hexagonal La5Sn3 (P63/mcm, #193)
functional: DFT (r2SCAN)
mean atomic volume: 34.7 Å3/atom

monoclinic Al2TaNbO8 (Cm, #8)
functional: WC
theoretical smallest direct gap: 3.755 eV